Simulation summary

4H-SiC [P63mc], Hf on the Si site (Hf_{Si}), Wyckoff site 2a, coordination number 4 with C ligands, mean distance 1.88 Å, optimal growth conditions for this dopant, elemental-referenced chemical potentials -1.65 eV (Hf) and -0.07 eV (Si) by r2SCAN with HSE06 band edges (remark: the defect may not keep this charge in a larger cell; not checked against measurements) -> formation energy with Fermi level at valence band top (charge -1) 6.64 eV
gas-phase reaction SiCl3N(C(CH3)(NCH3))(CH3) → SiCl3NHCH3 + CH3NCCH2 by r2SCAN-D4//PBE0-D3(BJ) (remark: not checked against measurements) -> reaction enthalpy at 298 K 154.0 kJ/mol
low-density a-InGaZnO4 model with ρ = 5.53 g·cm⁻³, O atom (bonded to 3 In and 1 Zn; 3.87 Å from the defect) at an O vacancy holding one H (charge +1; as H on metal; the missing O was bonded to 2 In and 1 Ga; nearest metals Ga at 2.0 Å, In at 2.1 Å, In at 2.7 Å, Ga at 3.0 Å and Zn at 3.3 Å) by LAK on r2SCAN geometries (remark: such values missed their lab check; a learned potential made the glass) -> quadrupole coupling C_Q of ¹⁷O 2.02 MHz
Ru(0001) surface with a 1/4 ML p(2×2) oxygen adlayer in hcp hollow sites, I atom (bonded to Hf, and to Ru of the surface) of intact adsorbed HfI4, surface coverage 0.99 nm⁻² by r2SCAN+rVV10 (remark: partly dissociated, with a bond stretched by over 18%; a bond of the surface opens) -> bond length I-Hf 2.85 Å, bond length I-Ru (to the surface) 2.75 Å, height above the adsorbate-free surface's top heavy atom 1.6 Å